DFT results

Calculations on an Al_Cd (q = 0) center in spinel cadmium aluminate (Fd-3m, no. 227) (28-atom simulation cell, with respect to the elemental phases) with PBEsol (remark: doubtful: it includes the strain energy of another functional's geometry) yield a defect formation energy of -1.9 eV.
With LDA, we obtain for a Tl_Ni (q = 0) center in Ni2S2Tl (I4/mmm, no. 139) (25-atom simulation cell, with respect to the elemental phases) (remark: doubtful: it includes the strain energy of another functional's geometry) a defect formation energy of 1.8 eV.
Calculations on a H_i (q = 0) center in SeTeZr (P3m1, no. 156) (27-atom simulation cell, with respect to the elemental phases) with LDA yield a defect formation energy of 0.2 eV.
Calculations on a F_i (q = 0) center in Ca6MnN5 (P6_3/mcm, no. 193) (24-atom simulation cell, with respect to the elemental phases) with PBEsol yield a defect formation energy of -4.2 eV.
With PBE+D3(BJ), we obtain for a neutral Te vacancy (site 1 of 2) in Te2Se7 (P1) (36-atom cell, Te-rich) (remark: doubtful: it includes the strain energy of another functional's geometry) a defect formation energy of 1.3 eV.
With revPBE, we obtain for a V_Ge (q = 0) center (site 1 of 3) in Ge3Si5 (R3m, no. 160) (Si-rich limit, 32-atom supercell) (remark: doubtful: it includes the strain energy of another functional's geometry) a defect formation energy of 3.2 eV.
Calculations on a neutral N interstitial in HfTiN (Cmmm) (24-atom cell, from the pure elements) with PET-MAD-S 1.6 (machine-learned potential) yield a defect formation energy of -3.1 eV.
With PBE, we obtain for a V_Ge (q = 0) center (next to 3 Ge and 1 Sn) in Ge3Sn (P6_3mc, no. 186) (Sn-rich limit, 32-atom supercell) (remark: doubtful: it includes the strain energy of another functional's geometry) a defect formation energy of 1.1 eV.
Calculations on a Ge_i (q = 0) center in GeMg2O6Ti (R3, no. 146) (40-atom simulation cell, with respect to the elemental phases) with BLYP (remark: doubtful: it includes the strain energy of another functional's geometry) yield a defect formation energy of 6.8 eV.
With MACE-MPA-0 (machine-learned potential), we obtain for a neutral Ga interstitial in In2Ga5AlN8 (Pm) (32-atom cell, from the pure elements) a defect formation energy of 5.0 eV.
With SevenNet-l3i5 (machine-learned potential), we obtain for a neutral Fe interstitial in RuFeCl6 (P-31m) (24-atom cell, from the pure elements) (remark: doubtful: it includes the strain energy of another functional's geometry) a defect formation energy of 0.6 eV.
Calculations on a C_i (q = 0) center in graphite (carbon) (P6_3/mmc, no. 194) (36-atom simulation cell, with respect to the elemental phases) with rev-vdW-DF2 yield a defect formation energy of 7.2 eV.
With LDA, we obtain for a V_Al (q = 0) center in AlGaN2 (P3m1, no. 156) (36-atom simulation cell, with respect to the elemental phases) a defect formation energy of 10.1 eV.
With PBEsol, we obtain for a neutral Si vacancy (site 2 of 2) in GeSi5N8 (I-4) (28-atom cell, from the pure elements) a defect formation energy of 10.5 eV.
Calculations on a neutral N vacancy (next to 3 Nb and 3 Ta) in TaNbVN3 (P3m1) (24-atom cell, from the pure elements) with PBEsol yield a defect formation energy of 4.8 eV.
With PET-MAD-S 1.6 (machine-learned potential), we obtain for a V_Zr (q = 0) center (next to 6 N) in CNZr2 (P4/mmm, no. 123) (48-atom simulation cell, with respect to the elemental phases) a defect formation energy of 3.2 eV.
Calculations on a V_Si (q = 0) center (site 1 of 2) in Ge13Si3 (Cm, no. 8) (Ge-rich limit, 32-atom supercell) with optB88-vdW (remark: doubtful: it includes the strain energy of another functional's geometry) yield a defect formation energy of 1.7 eV.
Calculations on an As_Sb (q = 0) center in As2In3Sb (P3m1, no. 156) (24-atom simulation cell, with respect to the elemental phases) with PBE (remark: doubtful: it includes the strain energy of another functional's geometry) yield a defect formation energy of -0.6 eV.
Calculations on a V_Hf (q = 0) center (site 2 of 2) in BrClHf2N2 (R3m, no. 160) (24-atom simulation cell, with respect to the elemental phases) with vdW-DF-C09 (remark: doubtful: it includes the strain energy of another functional's geometry) yield a defect formation energy of 12.1 eV.
With PBE, we obtain for a V_H (q = 0) center (site 1 of 2) in lithium aluminium hydride (Cmm2, no. 35) (referenced to the elemental phases, 48 atoms per supercell, biaxial ε∥ = +0.75% in (110)) (remark: doubtful: it includes the strain energy of another functional's geometry) a defect formation energy of 1.1 eV.
With r2SCAN+rVV10, we obtain for a Cu_Si (q = 0) center (10-fold site) in CoCuSi4 (R-3m, no. 166) (24-atom simulation cell, with respect to the elemental phases) a defect formation energy of 0.5 eV.
Calculations on a V_Si (q = 0) center (site 1 of 2) in Ge3N8Si2Sn (Pm, no. 6) (28-atom simulation cell, with respect to the elemental phases) with PBE yield a defect formation energy of 10.7 eV.
With PBE+D3(BJ), we obtain for a V_S (q = 0) center (next to 3 Mo) in MoNbS2Se2 (P3m1, no. 156) (24-atom simulation cell, with respect to the elemental phases) a defect formation energy of 3.6 eV.
Calculations on a Ge_i (q = 0) center in Ge2Sn (P-6m2, no. 187) (Sn-rich limit, 36-atom supercell) with PBEsol (remark: doubtful: it includes the strain energy of another functional's geometry) yield a defect formation energy of 1.6 eV.
Calculations on a V_Ga (q = 0) center in hexagonal gallium(II) sulfide ((0001) biaxial strain ε = +1%, 32-atom cell, Ga-rich limit) with PBE+D3(BJ) yield a defect formation energy of 3.5 eV.
Calculations on a N_i (q = 0) center in C2NNbW2 (P3m1, no. 156) (24-atom simulation cell, with respect to the elemental phases) with PBEsol (remark: doubtful: it includes the strain energy of another functional's geometry) yield a defect formation energy of 3.5 eV.
With SCAN, we obtain for an O_i (q = 0) center in rutile germania ((001) biaxial strain ε = -2%, 24-atom cell, Ge-rich limit) (remark: doubtful: it includes the strain energy of another functional's geometry) a defect formation energy of 6.5 eV.
Calculations on a V_Ge (q = 0) center in germanium (R-3m, no. 166) (referenced to the elemental phases, 32 atoms per supercell, biaxial ε∥ = +1.6% in (111)) with PET-OMat-S (machine-learned potential) yield a defect formation energy of 2.6 eV. Experimentally, Ge (Fd-3m) has a vacancy formation energy of 192.9 kJ/mol.
Calculations on a F_i (q = 0) center in silver chromium diselenide (R3m, no. 160) (referenced to the elemental phases, 28 atoms per supercell, biaxial ε∥ = +1% in (0001)) with PBE yield a defect formation energy of -1.4 eV.
With PBE, we obtain for a neutral As interstitial in PdAs2 (I4/mmm) (27-atom cell, As-rich) (remark: doubtful: it includes the strain energy of another functional's geometry) a defect formation energy of 2.9 eV.
With LDA, we obtain for an O_i (q = 0) center in silicon dioxide (P6_322, no. 182) (O-rich limit, 36-atom supercell) (remark: doubtful: it includes the strain energy of another functional's geometry) a defect formation energy of 3.4 eV.
Calculations on a V_As (q = 0) center (next to 2 Ga and 2 In) in As3Ga2In (Cm, no. 8) (30-atom simulation cell, with respect to the elemental phases) with revPBE+D3 (remark: doubtful: it includes the strain energy of another functional's geometry) yield a defect formation energy of 2.6 eV.